DFT results

r2SCAN+rVV10 run on NbN/ZnO/NbN stack in short circuit ((0001)-oriented wurtzite film, N-terminated (111) electrodes), 8 cation planes thick, rock-salt NbN strained to fit the film, abrupt single-domain model, at the interface that the polarization points toward (remark: not checked against measurements; an electrode reconstructed) finished: areal number density of film Zn to electrode N contacts = 11.1 per nm², shortest contact distance between film Zn and electrode N atoms = 1.99 Å, mean interfacial bond length between film Zn and electrode N = 1.99 Å